{"formula": "monoclinic CaInGe", "sg": "C2/m", "xc": "SevenNet-0 (machine-learned potential)", "shear modulus (Hill average) [GPa]": 6.52, "Young's modulus (Hill average) [GPa]": 18.57, "Poisson's ratio (Hill average)": 0.424, "longitudinal speed of sound in a polycrystal [km/s]": 3.150, "transverse speed of sound in a polycrystal [km/s]": 1.141, "elastic Debye temperature [K]": 131.7}
{"formula": "AgHg2GaTe4", "sg": "I-42m", "case": "-2.4% biaxial strain in the (001) plane", "xc": "PBEsol", "volume [Å³/atom]": 32}
{"formula": "monoclinic HfSn3O8", "sg": "C2/m", "xc": "r2SCAN", "shear modulus (Hill average) [GPa]": 101.1, "Young's modulus (Hill average) [GPa]": 262.0, "Poisson's ratio (Hill average)": 0.296, "longitudinal speed of sound in a polycrystal [km/s]": 6.821, "transverse speed of sound in a polycrystal [km/s]": 3.672}
{"formula": "trigonal SrLa3Al8", "sg": "P3m1", "xc": "PBEsol", "remark": "without LO-TO splitting", "highest zone-center phonon [cm-1]": 305}